Calculations on gaseous SiHCl3 (name: trichlorosilane (TCS)) with binary-encounter-Bethe (BEB) theory on Hartree-Fock orbitals with an ωB97M-V threshold yield a maximum of the total ionization cross section σ_ion(E) for electron collisions of 11.8 Å².

Calculations on gaseous Zn(OEt) (name: ethoxozinc) with binary-encounter-Bethe (BEB) theory on Hartree-Fock orbitals with an ωB97M-V threshold (remark: not checked against measurements) yield a maximum of the total ionization cross section σ_ion(E) for electron collisions of 9.80 Å² and an electron impact energy at maximum σ_ion of 82 eV.

With binary-encounter-Bethe (BEB) theory on Hartree-Fock orbitals with an ωB97M-V threshold, we obtain for gaseous In(OAc)2 (name: bis(acetato)indium) (remark: not checked against measurements) a maximum of the total ionization cross section σ_ion(E) for electron collisions of 16.9 Å² and an electron impact energy at maximum σ_ion of 92 eV.

Calculations on gaseous RuCl3(NH2) (name: amidotrichlororuthenium) with binary-encounter-Bethe (BEB) theory on Hartree-Fock orbitals with an ωB97M-V threshold (remark: not checked against measurements; Hartree-Fock's electronic state may differ from DFT's) yield a maximum of the total ionization cross section σ_ion(E) for electron collisions of 16.0 Å² and an electron impact energy at maximum σ_ion of 76 eV.

Calculations on gaseous AlH2(OMe) (name: dihydrido(methoxo)aluminium) with binary-encounter-Bethe (BEB) theory on Hartree-Fock orbitals with an ωB97M-V threshold (remark: not checked against measurements) yield a maximum of the total ionization cross section σ_ion(E) for electron collisions of 7.94 Å² and an electron impact energy at maximum σ_ion of 73 eV.

With binary-encounter-Bethe (BEB) theory on Hartree-Fock orbitals with an ωB97M-V threshold, we obtain for gaseous MoCl5 (name: molybdenum pentachloride) (remark: not checked against measurements; its ionization threshold is unsure; Hartree-Fock's electronic state may differ from DFT's) a maximum of the total ionization cross section σ_ion(E) for electron collisions of 18.4 Å² and an electron impact energy at maximum σ_ion of 74 eV.